First-principles data

* BeCd2SSe2 (#8): HSE06 hybrid DFT transverse wave speed cT in a polycrystalline solid 2.233 km/s, elastic Debye temperature θD 260.7 K
* Nb2MnPd9 (#123): DFT (PBEsol) transverse wave speed cT in a polycrystalline solid 2.904 km/s, elastic Debye temperature θD 393.3 K
* B4P3Sb (Amm2): r2SCAN meta-GGA transverse wave speed cT in a polycrystalline solid 5.852 km/s, elastic Debye temperature θD 809.4 K
* PuAl2 (#191): DFT (PBEsol) (remark: not the ground state) transverse wave speed cT in a polycrystalline solid 2.497 km/s, elastic Debye temperature θD 306.9 K
* Pt3Mn4 (#146): r2SCAN meta-GGA (remark: not the ground state) transverse wave speed cT in a polycrystalline solid 2.095 km/s, elastic Debye temperature θD 282.1 K
* CrV2CN2 (#139): DFT (PBEsol) (remark: not the ground state) transverse wave speed cT in a polycrystalline solid 5.000 km/s, elastic Debye temperature θD 811.1 K
* MnGa2S2Se2 (P1): r2SCAN meta-GGA transverse wave speed cT in a polycrystalline solid 2.327 km/s, elastic Debye temperature θD 269.0 K
* CaAs4 (#14): r2SCAN meta-GGA transverse wave speed cT in a polycrystalline solid 2.121 km/s, elastic Debye temperature θD 234.5 K
* EuMgAl3 (I-4m2): r2SCAN meta-GGA transverse wave speed cT in a polycrystalline solid 3.313 km/s, elastic Debye temperature θD 387.0 K
* BaFeRhO6 (#149): DFT (PBEsol) (remark: doubtful) transverse wave speed cT in a polycrystalline solid 2.679 km/s, elastic Debye temperature θD 373.6 K
* CrRh2Ni9 (#123): DFT (PBEsol) transverse wave speed cT in a polycrystalline solid 3.285 km/s, elastic Debye temperature θD 491.2 K
* Ag2Ga2STe3 (P1), P1 order with 58% unlike pairs: PET-OMAD-S (machine-learned potential) transverse wave speed cT in a polycrystalline solid 1.625 km/s, elastic Debye temperature θD 179.9 K
* Ti5Cu4Al (#123), cell parameters taken from Ti5Ru4Al: DFT (PBEsol) transverse wave speed cT in a polycrystalline solid 2.463 km/s, elastic Debye temperature θD 340.0 K
* Ag2ZnSiS2Te2 (Cm): PET-MAD-S 1.6 (machine-learned potential) transverse wave speed cT in a polycrystalline solid 1.816 km/s, elastic Debye temperature θD 208.2 K
* Mg4CdBeS6 (#10): DFT (PBEsol) transverse wave speed cT in a polycrystalline solid 2.980 km/s, elastic Debye temperature θD 387.4 K
* LiBSe2 (I-42d): DFT (PBEsol) transverse wave speed cT in a polycrystalline solid 2.565 km/s, elastic Debye temperature θD 328.3 K
* Y2ScInN4 (#5): PET-OMat-S (machine-learned potential) transverse wave speed cT in a polycrystalline solid 4.148 km/s, elastic Debye temperature θD 574.0 K
* GaAl4As5 (I-4m2): HSE06 hybrid DFT transverse wave speed cT in a polycrystalline solid 3.367 km/s, elastic Debye temperature θD 392.1 K
* CaLa2CoO6 (#148): r2SCAN meta-GGA transverse wave speed cT in a polycrystalline solid 3.048 km/s, elastic Debye temperature θD 435.7 K
* hafnium nitride (#194), atoms initially in the NiAs-type arrangement: DFT (PBEsol) transverse wave speed cT in a polycrystalline solid 3.241 km/s, elastic Debye temperature θD 471.4 K [experimental value: HfN (NaCl type, Fm-3m): Debye temperature = 291 K (298 K, diffraction, X-ray Debye-Waller factors)]
* InAl4P4As (I-4): DFT (PBEsol) transverse wave speed cT in a polycrystalline solid 3.598 km/s, elastic Debye temperature θD 427.1 K
* vanadyl phosphate (#15): DFT (PBEsol) transverse wave speed cT in a polycrystalline solid 4.139 km/s, elastic Debye temperature θD 605.3 K
* In4AlAs3Sb2 (#44): r2SCAN meta-GGA transverse wave speed cT in a polycrystalline solid 2.286 km/s, elastic Debye temperature θD 244.4 K
* CoAu7 (I4/mmm): DFT (PBEsol) transverse wave speed cT in a polycrystalline solid 1.102 km/s, elastic Debye temperature θD 147.0 K
* VCu3 (P63/mmc): HSE06 hybrid DFT (remark: not the ground state) transverse wave speed cT in a polycrystalline solid 2.362 km/s, elastic Debye temperature θD 333.7 K
* CaRuCuSi2 (#22), F222 atomic arrangement: MACE-MPA-0 (machine-learned potential) transverse wave speed cT in a polycrystalline solid 3.127 km/s, elastic Debye temperature θD 405.2 K
* SrAg6Si2 (#123), cell parameters taken from CaAg6Si2: DFT (PBEsol) (remark: doubtful) transverse wave speed cT in a polycrystalline solid 2.305 km/s, elastic Debye temperature θD 294.8 K
* SnSi5 (#155): GAM transverse wave speed cT in a polycrystalline solid 4.221 km/s, elastic Debye temperature θD 495.3 K
* NiAu2 (Cmmm), Cmmm order: MACE-MPA-0 (machine-learned potential) transverse wave speed cT in a polycrystalline solid 1.495 km/s, elastic Debye temperature θD 200.6 K
* TaAu2 (Immm): r2SCAN meta-GGA transverse wave speed cT in a polycrystalline solid 1.875 km/s, elastic Debye temperature θD 243.7 K
* CoPt5Cu4 (#123): r2SCAN meta-GGA transverse wave speed cT in a polycrystalline solid 2.166 km/s, elastic Debye temperature θD 304.6 K
* Ru2In3Pb (#51): MACE-MPA-0 (machine-learned potential) transverse wave speed cT in a polycrystalline solid 2.014 km/s, elastic Debye temperature θD 238.1 K